HISS predicts that an As vacancy near the interface of pseudomorphic In0.5Ga0.5P on GaAs(001) (7.7 Å into the GaAs from interface 1, at a site bonded to 4 Ga) (remark: one site in one model; a metastable level in HSE06; the same calculation in HSE06 missed its lab check) has a defect transition level (+3/+2) above EV of GaAs of 0.27 eV, a defect transition level (+2/+1) above EV of GaAs of 0.07 eV, a defect transition level (+1/0) above EV of GaAs of 1.00 eV and a defect transition level (0/-1) above EV of GaAs of 0.94 eV.
r2SCAN predicts that substitutional Ga on an As site near the Al2O3/GaAs(001) interface with As-terminated GaAs (9.4 Å into the GaAs from interface 2, the lower As-terminated (001) face of GaAs against Al2O3, at a site bonded to 4 Ga) (remark: one site in one model; not converged with the cell's size; the same calculation in HSE06 missed its lab check) has a defect transition level (0/-1) above EV of GaAs of 0.17 eV and a defect transition level (-1/-2) above EV of GaAs of 0.52 eV.
HISS predicts that the Ga_As substitutional defect near the HfO2/GaAs(110) interface (7.3 Å from interface 1 toward the GaAs bulk, top (110) GaAs/HfO2 boundary, bonds to 4 Ga) (remark: one site in one model; the same calculation in HSE06 missed its lab check) has a defect transition level (+1/0) above EV of GaAs of 0.11 eV, a defect transition level (0/-1) above EV of GaAs of 0.46 eV and a defect transition level (-1/-2) above EV of GaAs of 0.83 eV.